{"compound": "AsGa3In3P5", "space_group": "Pm, no. 6", "method": "DFT-HSE06", "average distance from P to its 4 nearest neighbors [Å]": 2.470, "average distance from As to its 4 nearest neighbors [Å]": 2.543}